Formula	Symmetry	Method	Heat of formation [eV per atom]
Li₂CoO₃	P2₁/m, #11	r²SCAN+U	-1.7
Na₃Fe₇O₁₂	C2/m, #12	r²SCAN+U	-1.7
CaCuO2	Cmcm	DFT (PBEsol)	-1.8
CaNi2As2	I4/mmm	DFT (r2SCAN)	-0.7